SrMo6Se6 (space group P-3) was studied in r2SCAN+rVV10, where its elastic shear modulus equals 29 GPa and its Young's modulus of elasticity equals 72 GPa.
PO2 (space group Pmn21) was studied in r2SCAN+rVV10, where its elastic shear modulus equals 25.6 GPa and its Young's modulus of elasticity equals 65 GPa.
Within PBEsol, Ni₃Pd₅Ag (space group I4mm, No. 107) is found to have an elastic shear modulus of 67 GPa and a Young's modulus of elasticity of 181 GPa.
Within r2SCAN+U, Ti₃O₅ (space group Cm, No. 8) is found to have an elastic shear modulus of 66 GPa and a Young's modulus of elasticity of 175 GPa.